First-principles data

- 3C-SiC (F4̄3m), Ca_Si, net charge: -1, unpaired electrons: 1: r²SCAN Ca displacement from the ideal lattice site 0.15 Å